Computed values

r²SCAN on HSE06 geometries gives the iridium interstitial (Ir_i) in wurtzite GaN (charge 0, spin 1/2, about Cs symmetry, nucleus: Ir with 3 N at 1.99 to 2.44 Å and 5 Ga at 2.21 to 2.58 Å, part of the defect and with the most spin) (remark: transition-metal guests' couplings missed their lab check; the orbital term is left out, and may be large; the isotropic part lacks core polarization; in a test radical the isotropic part was over 25% off the all-electron value) an anisotropic ¹⁹³Ir hyperfine constant b (A∥ = a + 2b) of -14.8 MHz.